Computed values

Within GGA-PBEsol, a single Cl adatom on Rh(110) is found to have a shortest adatom–Rh bond length at the global-minimum site of 2.32 Å, a Δz from the clean surface's topmost atom, at the most stable binding site of 1.94 Å, a net atomic charge from Bader analysis at the most stable site of -0.38 e and an adatom local spin magnetic moment, magnitude, by Hirshfeld analysis at the energetically most favorable site of 0.00 Bohr magnetons.